First-principles data

In2BPBi2 (space group I-4m2) was studied in PET-OMAD-S (machine-learned potential), where its bulk modulus equals 54 GPa.
Within PET-OMat-S (machine-learned potential), Ti4NiPt (space group P4/mmm) (1 + 1 superlattice) is found to have a bulk modulus of 144 GPa.
monoclinic Sr2Ag2Bi2Se3S3 (space group Pm) (1/1 superlattice) was studied in SevenNet-0+D3(BJ) (machine-learned potential), where its bulk modulus equals 40 GPa.
monoclinic ordered Ba0.5Sr0.5Pb2 (space group P2/m) (1/1 superlattice) was studied in r²SCAN, where its bulk modulus equals 33 GPa.
Within MACE-MPA-0 (machine-learned potential), tetragonal Zr2PtCo3Ge4 (space group P-4m2) is found to have a bulk modulus of 172 GPa.
Within PET-OMat-S (machine-learned potential), cubic MnCoPtGa (space group F-43m) is found to have a bulk modulus of 165 GPa.
tetragonal Sr2Mg2BiSb (space group P4/nmm) (2/2 superlattice) was studied in PET-OMat-S (machine-learned potential), where its bulk modulus equals 36 GPa.
trigonal Hg5ZnSe2Te4 (space group P3m1) was studied in Stillinger-Weber (force field), where its bulk modulus equals 48 GPa.
Within MACE-MPA-0 (machine-learned potential), Ta2NiIrP2 (space group Pmn21) (2 + 2 superlattice) is found to have a bulk modulus of 266 GPa.
tetragonal CuHg2BSe2S2 (space group P-4) (2/2 superlattice) was studied in MACE-MPA-0+D3(BJ) (machine-learned potential), where its bulk modulus equals 69 GPa.
Within PET-OMat-S (machine-learned potential), monoclinic Co2Ni3Pt3Al4 (space group Pc) (2/2 superlattice) is found to have a bulk modulus of 169 GPa.
tetragonal TaNbCo8Cu2 (space group P-4m2) (1/1 superlattice) was studied in MACE-MPA-0 (machine-learned potential), where its bulk modulus equals 216 GPa.